When grain boundary diffusion of H along the Σ5 (210)[001] symmetric tilt grain boundary in fcc Au is calculated with r²SCAN (remark: this method missed its lab check), the energy of the substitutional H above the most stable state of H there is 0.12 eV and the energy of the interstitial H above the most stable state of H there is 0.00 eV.
We ran RPBE on intergranular diffusion of H along the Σ5 (001) twist grain boundary of fcc Rh (remark: the same calculation in r2SCAN missed its lab check) and found that its energy of the substitutional H above the most stable state of H there is 0.93 eV and its energy of the interstitial H above the most stable state of H there is 0.00 eV.
We ran PBEsol on H diffusion along the coincidence interface of Ru(0001) with Ta-terminated WC-type TaN(0001) (16:13 surface unit cells, twist angle 13.9°, in-plane strain in TaN of 2.2% and 2.2%) (remark: the same calculation in r2SCAN missed its lab check; an idealized interface) and found that its energy of the substitutional H above the most stable state of H there is 1.47 eV and its energy of the interstitial H above the most stable state of H there is 0.00 eV.
When H diffusion along the Σ3 (112)[1-10] symmetric tilt grain boundary in fcc Ir is calculated with PBEsol (remark: the same calculation in r2SCAN missed its lab check), the energy of the substitutional H above the most stable state of H there is 1.33 eV and the energy of the interstitial H above the most stable state of H there is 0.00 eV.
When H diffusion along the Σ11 (113)[1-10] symmetric tilt grain boundary in fcc Cu is calculated with RPBE (remark: the same calculation in r2SCAN missed its lab check), the energy of the substitutional H above the most stable state of H there is 0.68 eV and the energy of the interstitial H above the most stable state of H there is 0.00 eV.